Simulation summary

| formula | space group | case | functional | remark | result |
|---|---|---|---|---|---|
| a-InGaZnO4 cooled at a rate of 270 × 10¹² K/s | - | O atom (bonded to 2 In and 1 Ga; 3.07 Å from the defect) at an O vacancy holding two H (charge 0; as two H on metals; the missing O was bonded to 2 In and 1 Ga; nearest metals Ga at 1.8 Å, In at 2.3 Å, Zn at 2.8 Å, In at 2.9 Å and Zn at 3.5 Å) | LAK on r²SCAN geometries | such values missed their lab check; a learned potential made the glass; includes a lasting rearrangement of the glass | nuclear quadrupole coupling constant C_Q of ¹⁷O 5.37 MHz |
| two-atom system of uncharged C and Na in free space | - | pair energy minus the sum of the isolated-atom energies, lowest state found | scalar-relativistic r²SCAN | not checked against measurements | pair potential V(r) at r = 0.07 Å 8665.4 eV; pair potential V(r) at r = 0.1 Å 5171.2 eV; pair potential V(r) at r = 0.125 Å 3632.3 eV; pair potential V(r) at r = 0.15 Å 2670.6 eV; pair potential V(r) at r = 0.2 Å 1599.7 eV; pair potential V(r) at r = 0.25 Å 1062.6 eV |
| aluminum antimonide | F-43m, cubic | (111) intrinsic stacking fault, in-plane biaxial strain of −2% (negative = compressive) | PBEsol on r²SCAN geometries | - | electron potential-energy step across the fault, towards the cation face 0.001 eV |
| [MoO2(H3SiO4)2(OH)]⁻ in aqueous solution | - | trigonal bipyramidal, singlet, ligand bound by 2 O, protonated at O ×6; ligand, in any protonation state: silicate | B3LYP-D4/C-PCM with no outer waters | - | bond distance d(O–H) for the H with the most positive atomic charge 0.969 Å; zero point energy E_ZP 301.4 kJ mol⁻¹; CN of Mo 5 |
| Si0.5Ge0.5(100)-(2×1), with one H on each dimer atom, after adsorbing 1.6 HF per nm² | - | 1.23 nm² surface cell | r²SCAN+rVV10 | a rebuilt layer, which a real surface needn't reach; one random arrangement of the alloy | mean atoms-in-molecules (AIM) charge by Bader partitioning for added F with Si coordination number 1 -0.88 e; d_F-Si (avg.), added F bound to 1 Si 1.601 Å |
| [MoOF(OH)2(H2O)2] dissolved in water | - | spin doublet, distorted octahedral coordination | B3LYP-D4/C-PCM with no outer waters | - | harmonic wavenumber of the highest-frequency mode 3834 cm⁻¹ |
| initially clean InP(110) with 6.1 adsorbed HCl molecules per nm² | - | 1.47 nm² surface cell | r²SCAN+rVV10 | a rebuilt layer, which a real surface needn't reach; from a provisional projection | ICOHP(H-P), mean for added H bonded to 1 P -6.57 eV; ICOBI-derived mean bond order of H–P bonds formed by added H having 1 P in the first coordination shell 0.95 |
| aqueous conversion of [In(C4H5O4)(OH)(H2O)4]⁺ (octahedral, singlet, ligand bound by 1 carboxyl O, protonated at carboxyl O) to [In(C4H4O4)(H2O)5]⁺ (octahedral, singlet, ligand bound by 1 carboxyl O) | - | balanced by liquid water; ligand, in any protonation state: succinate | PBE0-D3(BJ)/SMD//B3LYP-D4 with no outer waters | not checked against measurements | ΔG° at 25 °C -4.9 kJ mol⁻¹ |